| compound | method | remark | thermochemical threshold at 0 K [eV] |
|---|---|---|---|
| gas-phase ion-pair formation e⁻ + LaEt3 → LaEt2⁺ + C2H5⁻ + e⁻ | B2GP-PLYP-D3(BJ)//ωB97X-D3(BJ) | not checked against measurements | 7.67 |
| gas-phase dissociative electron attachment e⁻ + Se(NH2)(OtBu) → Se(NH2) + OtBu⁻ | r2SCAN-D4//ωB97X-D3(BJ) | not checked against measurements | 0.41 |
| gas-phase ion-pair formation e⁻ + YCl2(OtBu) → YCl2⁻ + OtBu⁺ (rearranged) + e⁻ | CCSD(T)//ωB97X-D3(BJ) | not checked against measurements | 9.60 |
| gas-phase dissociative electron attachment e⁻ + Ti(NMe2)3(O2CH) → Ti(NMe2)3 + O2CH⁻ | r2SCAN-D4//ωB97X-D3(BJ) | not checked against measurements | 1.70 |